Simulation summary

[HSE06 with spin–orbit coupling] cubic Zn4P6N12Te (I-43m), conduction electrons: thermoelectric power (TEP) at 900 K with doping of 1e+18 per cubic centimetre = -727 uV/K, thermoelectric power (TEP) at 900 K with doping of 1e+19 per cubic centimetre = -528 uV/K, thermoelectric power (TEP) at 900 K with doping of 1e+20 per cubic centimetre = -332 uV/K, thermoelectric power (TEP) at 900 K with doping of 1e+21 per cubic centimetre = -153 uV/K
[r²SCAN with spin–orbit coupling] C8H4K2O4 (P21/c), electrons (remark: The electrons are so heavy that they may hop rather than move in bands, which the calculation assumes): thermoelectric power (TEP) at 900 K with doping of 1e+18 per cubic centimetre = -761 uV/K, thermoelectric power (TEP) at 900 K with doping of 1e+19 per cubic centimetre = -562 uV/K, thermoelectric power (TEP) at 900 K with doping of 1e+20 per cubic centimetre = -363 uV/K, thermoelectric power (TEP) at 900 K with doping of 1e+21 per cubic centimetre = -160 uV/K
[r²SCAN with spin–orbit coupling] CdGeO3 ilmenite (R-3), conduction electrons: thermoelectric power (TEP) at 900 K with doping of 1e+18 per cubic centimetre = -449 uV/K, thermoelectric power (TEP) at 900 K with doping of 1e+19 per cubic centimetre = -255 uV/K, thermoelectric power (TEP) at 900 K with doping of 1e+20 per cubic centimetre = -96 uV/K
[HSE06 with spin–orbit coupling] MgWO4 (P2/c), holes: thermoelectric power (TEP) at 900 K with doping of 1e+18 per cubic centimetre = 810 uV/K, thermoelectric power (TEP) at 900 K with doping of 1e+19 per cubic centimetre = 612 uV/K, thermoelectric power (TEP) at 900 K with doping of 1e+20 per cubic centimetre = 415 uV/K, thermoelectric power (TEP) at 900 K with doping of 1e+21 per cubic centimetre = 230 uV/K
[HSE06 with spin–orbit coupling] monoclinic Mg2Sn2AsP3 (C2), conduction electrons: thermoelectric power (TEP) at 900 K with doping of 1e+18 per cubic centimetre = -501 uV/K, thermoelectric power (TEP) at 900 K with doping of 1e+19 per cubic centimetre = -322 uV/K, thermoelectric power (TEP) at 900 K with doping of 1e+20 per cubic centimetre = -221 uV/K, thermoelectric power (TEP) at 900 K with doping of 1e+21 per cubic centimetre = -140 uV/K
[r²SCAN with spin–orbit coupling] orthorhombic RbBF4 (Pnma), conduction electrons: thermoelectric power (TEP) at 900 K with doping of 1e+18 per cubic centimetre = -564 uV/K, thermoelectric power (TEP) at 900 K with doping of 1e+19 per cubic centimetre = -367 uV/K, thermoelectric power (TEP) at 900 K with doping of 1e+20 per cubic centimetre = -181 uV/K
[HSE06 with spin–orbit coupling] tetragonal Ag2PdF6 (P42/mnm), conduction electrons: thermoelectric power (TEP) at 900 K with doping of 1e+18 per cubic centimetre = -747 uV/K, thermoelectric power (TEP) at 900 K with doping of 1e+19 per cubic centimetre = -548 uV/K, thermoelectric power (TEP) at 900 K with doping of 1e+20 per cubic centimetre = -350 uV/K, thermoelectric power (TEP) at 900 K with doping of 1e+21 per cubic centimetre = -158 uV/K
[r²SCAN with spin–orbit coupling] rhombohedral Sr3W2O9 (R-3c), conduction electrons (remark: The electrons are so heavy that they may hop rather than move in bands, which the calculation assumes): thermoelectric power (TEP) at 900 K with doping of 1e+18 per cubic centimetre = -824 uV/K, thermoelectric power (TEP) at 900 K with doping of 1e+19 per cubic centimetre = -626 uV/K, thermoelectric power (TEP) at 900 K with doping of 1e+20 per cubic centimetre = -427 uV/K, thermoelectric power (TEP) at 900 K with doping of 1e+21 per cubic centimetre = -228 uV/K
[r²SCAN with spin–orbit coupling] monoclinic Cu2CdSiSe3S (Cm), conduction electrons (remark: The undoped crystal's own electrons and holes change the coefficient by 10 μV/K or more up to 10¹⁸ per cm³ at 900 K, and the second set's often at heavier doping and lower temperature too. Those values hang on the gap, and on giving electrons and holes the same relaxation time. r2SCAN usually makes a gap too narrow. HSE06 gives these bands a gap of 1.64 eV): thermoelectric power (TEP) at 900 K with doping of 1e+18 per cubic centimetre = -389 uV/K, thermoelectric power (TEP) at 900 K with doping of 1e+19 per cubic centimetre = -213 uV/K, thermoelectric power (TEP) at 900 K with doping of 1e+20 per cubic centimetre = -91 uV/K
[HSE06 with spin–orbit coupling] olivine-type LiScSiO4, mobile holes (h⁺): thermoelectric power (TEP) at 900 K with doping of 1e+18 per cubic centimetre = 823 uV/K, thermoelectric power (TEP) at 900 K with doping of 1e+19 per cubic centimetre = 624 uV/K, thermoelectric power (TEP) at 900 K with doping of 1e+20 per cubic centimetre = 426 uV/K, thermoelectric power (TEP) at 900 K with doping of 1e+21 per cubic centimetre = 225 uV/K
[r²SCAN with spin–orbit coupling] hexagonal LiHoGe (P-62m), mobile holes (h⁺) (remark: The undoped crystal's own electrons and holes change the coefficient by 10 μV/K or more up to 10²⁰ per cm³ at 300 K, up to 10²⁰ at 600 K and up to 10²¹ at 900 K, and the second set's often at heavier doping and lower temperature too. Those values, of which some even have their sign reversed, hang on the overlap, and on giving electrons and holes the same relaxation time. r2SCAN can close a real gap. In the DFT code and without spin-orbit coupling, HSE06 gives these bands no gap): thermoelectric power (TEP) at 900 K with doping of 1e+18 per cubic centimetre = -26 uV/K, thermoelectric power (TEP) at 900 K with doping of 1e+19 per cubic centimetre = -23 uV/K, thermoelectric power (TEP) at 900 K with doping of 1e+20 per cubic centimetre = 2 uV/K, thermoelectric power (TEP) at 900 K with doping of 1e+21 per cubic centimetre = 87 uV/K
[HSE06 with spin–orbit coupling] monoclinic GeTa2O6 (Cc), mobile holes (h⁺): thermoelectric power (TEP) at 900 K with doping of 1e+18 per cubic centimetre = 749 uV/K, thermoelectric power (TEP) at 900 K with doping of 1e+19 per cubic centimetre = 550 uV/K, thermoelectric power (TEP) at 900 K with doping of 1e+20 per cubic centimetre = 352 uV/K, thermoelectric power (TEP) at 900 K with doping of 1e+21 per cubic centimetre = 159 uV/K